non-crystalline Si₃N₄ with 4.3 surface NH₂ and 4.3 surface NH per square nanometer, reaction Mo(CO)6 → Mo(CO)5* + CO at a full inhibitor layer of butylamine (bound by BuNH2 → C4H11N*; 1.7 per nm²), 1.16 nm² cell, gas at 10 Pa / transition-state theory on r²SCAN+rVV10 (remark: not checked against measurements; its edge-sharing tetrahedra may be unusually reactive; one patch of a glass that a learned potential made; the reference layer relaxed to a lower form; the slab has a lower form; with estimated vibrations) / log10(r_net / s⁻¹) per site at 150 °C, competing reactions neglected -6.4 / log10(r_net / s⁻¹) per site at 250 °C, competing reactions neglected -5.2 / log10(r_net / s⁻¹) per site at 350 °C, competing reactions neglected -4.4
rock-salt MgO, substitutional Nb impurity at the Mg site, charge +3, no free-carrier scattering, 1e20 defects/cm³ / PBEsol (partly with r²SCAN force constants) + T-matrix and Boltzmann transport (remark: the same calculation in r2SCAN missed its lab check on dopants that give free carriers; the defect's scattering is probably a little low) / decrease in the lattice contribution to the thermal conductivity at 300 K 33 % / defect-induced thermal resistivity at 300 K 9.0 m K/kW